Calculated properties

| formula | space group | case | method | remark | minimum resonant phonon-scattering frequency, sharp or broad, from the phase shifts δ(ω) [THz] |
|---|---|---|---|---|---|
| beta-gallium oxide | C2/m | substitutional vanadium impurity at the gallium site, Ga_oct site, defect charge +2 | PBEsol (partly with r2SCAN force constants) + T-matrix | not checked against measurements; the defect's scattering is probably a little low; a charged defect's resonance can depend on the cell's size; the change in the bonds probably reaches beyond the atoms calculated | 3.0 |
| zinc-blende boron arsenide | - | boron monovacancy (V_B), in the q = -3 charge state | PBEsol (partly with r2SCAN force constants) + T-matrix | not checked against measurements; from a small supercell, whose images affect the defect strongly; a lower structure may have been missed; this charge state may not be the stable one | 4.9 |
| C | Fd-3m | interstitial N, charge -1 | HSE06 (partly with r2SCAN force constants) + T-matrix | not checked against measurements; from a small supercell, whose images affect the defect strongly | 9.9 |
| 3C-silicon carbide | - | chlorine interstitial, in the q = +1 charge state | r2SCAN + T-matrix | not checked against measurements; the defect's scattering is probably a little low; a charged defect's resonance can depend on the cell's size | 4.6 |
| sphalerite zinc telluride | - | hydrogen interstitial, in the q = -1 charge state | HSE06 (partly with r2SCAN force constants) + T-matrix | not checked against measurements; the defect's scattering is probably a little low; a charged defect's resonance can depend on the cell's size; rough, as an atom is too loosely held to be harmonic | 0.80 |
| rutile germanium dioxide | P42/mnm | substitutional nitrogen impurity at the oxygen site, neutral charge state with 1 unpaired electron | HSE06 (partly with r2SCAN force constants) + T-matrix | not checked against measurements; leaves out scattering by the defect's spin or reorientation | 11 |